{"compound": "Hf2CoGe2", "space_group": "C2/m", "method": "DFT-r2SCAN", "volume-specific absorption cross-section σ_abs/V of a small sphere in H₂O (400–700 nm) [μm²/μm³]": 13, "volume-specific absorption cross-section σ_abs/V of a small sphere in H₂O (700–1350 nm) [μm²/μm³]": 5.3}
{"compound": "ScAl3", "space_group": "R-3m", "method": "DFT-r2SCAN", "mean imaginary part of the interband dielectric function from 800 to 2500 nm": 40}
{"compound": "Ba₄TiN₄", "space_group": "#2", "method": "DFT-HSE06", "calculated minimum direct band gap [eV]": 1.69, "calculated band gap with SOC [eV]": 1.67}
{"compound": "Hf₃NbSe₈", "space_group": "#166", "method": "r²SCAN+rVV10", "absolute local spin moment on Nb including SOC [μ_B]": 0.29}
{"compound": "Zr₃Al₃N", "space_group": "#227", "method": "DFT-r2SCAN", "real part of the dielectric constant at a wavelength of 633 nm": 5.8, "imaginary permittivity ε″ at 633 nm": 16}
{"compound": "Sc₃IrGa₅", "space_group": "#189", "method": "DFT-r2SCAN", "elastic shear modulus [GPa]": 70.5, "E-modulus [GPa]": 174, "Poisson's ratio ν": 0.24, "theoretical density [g cm⁻³]": 7.18, "B [GPa]": 110, "A^U": 0.17}
{"compound": "Ba₄ZrTi₃O₁₂", "space_group": "#107", "method": "DFT-r2SCAN", "zz component of the Ba electric-field-gradient tensor in its principal axis system [×10²¹ V/m²]": 2.67, "η of the EFG at Ba": 0.75, "abs(CQ) for Ba [MHz]": 15.2, "highest Ba NQR frequency [MHz]": 8.30, "zz component of the Zr electric-field-gradient tensor in its principal axis system [×10²¹ V/m²]": 2.35, "η of the EFG at Zr": 0.00}
{"compound": "Sc3AsTe2", "space_group": "C2/m", "method": "DFT-r2SCAN", "remark": "metallic, and in good metals electrons carry most of the heat", "B/G": 1.62, "longitudinal wave speed cL [km s⁻¹]": 4.94, "transverse sound velocity [km s⁻¹]": 2.87, "average elastic wave velocity vm [km s⁻¹]": 3.19, "θD [K]": 330, "minimum lattice thermal conductivity κ_min [W m-1 K-1]": 0.72}